Computed values

With r2SCAN+rVV10, we obtain for monoclinic CsBiSiS<sub>4</sub> (space group P2<sub>1</sub>/c, no. 14) a shear modulus of 12.0 GPa, a Young's modulus of 30.2 GPa, a Poisson ratio of 0.26, a density of 4.24 g/cm³, a hydrostatic bulk modulus of 20.3 GPa and a universal anisotropy index of 1.5. In experiments on CsBiSiS4 (P21/c), the density is 4.225 g/cm³ (monoclinic, 153 K, from X-ray cell).
Calculations on orthorhombic FeNi<sub>3</sub> (space group Cmmm, no. 65) with r2SCAN yield a shear modulus of 96.2 GPa, a Young's modulus of 250 GPa, a Poisson ratio of 0.30, a density of 8.86 g/cm³, a hydrostatic bulk modulus of 208 GPa and a universal anisotropy index of 1.1.